Simulation summary

IrCdGe [P4/nmm], no spin / r²SCAN / density: 11.72 g/cm³ / cohesive energy: 4.18 eV/atom / states at Fermi level: 0.391 per eV per atom
CrNiP₄ [P2₁2₁2] / r²SCAN / density: 4.42 g/cm³ / energy above competing phases: 64 meV/atom / cohesive energy: 3.98 eV/atom / states at Fermi level: 0.21 per eV per atom
TaOsGa₂ [Cmcm] / r²SCAN / density: 13.60 g/cm³ / cohesive energy: 5.48 eV/atom / states at Fermi level: 0.47 per eV per atom
CuCo₃PtCrS₈ [Cm] / r²SCAN / density: 5.43 g/cm³ / energy above competing phases: 21 meV/atom / cohesive energy: 4.24 eV/atom
Sc₂Fe₃Co [R3̄m] / r²SCAN / density: 6.05 g/cm³ / energy above competing phases: -19 meV/atom / cohesive energy: 4.71 eV/atom / states at Fermi level: 0.32 per eV per atom
PdSe2 [C2/m] / r2SCAN+rVV10 / density: 6.43 g/cm³ / energy above competing phases: 79 meV/atom / cohesive energy: 3.53 eV/atom / states at Fermi level: 0.36 per eV per atom; vs lab value: PdSe2 (distorted pyrite-type orthorhombic, Pbca): density 6.77 g/cm³
Sr₃Co₃O₈ [P3̄] / r2SCAN+U / density: 4.98 g/cm³
LiFeMoO₄Cl [P2₁/m] / r2SCAN+U / density: 3.47 g/cm³ / energy above competing phases: -5 meV/atom
PbCu3O4 [Imma] / r²SCAN / density: 7.84 g/cm³ / energy above competing phases: 32 meV/atom / cohesive energy: 4.07 eV/atom
AgCoF₆ [P1̄] / r2SCAN+U / density: 4.45 g/cm³ / energy above competing phases: 15 meV/atom
Li₂TcO₃ [C2/m] / PBE / density: 4.89 g/cm³ / energy above competing phases: 15 meV/atom / cohesive energy: 5.03 eV/atom
TiNbO₄ [I4̄m2] / r²SCAN / density: 4.58 g/cm³ / cohesive energy: 6.76 eV/atom / states at Fermi level: 0.439 per eV per atom